Simulation summary

DFT-r2SCAN run on VTi3C2 (P63/mmc), neutral vanadium on the Ti site (6-fold site), 48-atom host supercell finished: avg. 1NN radial relaxation around the defect (+ outward, − inward) = -0.040 Å